crystal, space group, method, shear modulus [GPa], modulus of elasticity [GPa]
U2RuGa8, P4/mmm, r2SCAN, 67, 165